compound	symmetry	functional	m<sub>e</sub>* [m_0]
Y<sub>5</sub>V<sub>2</sub>O<sub>12</sub>	No. 12	r2SCAN+U	3.70
Fr<sub>2</sub>PoBr<sub>6</sub>	No. 225	r2SCAN+rVV10	0.46